1. W4SiGe7 (Imm2): HSE06 hybrid DFT volume 14.7 Å3/atom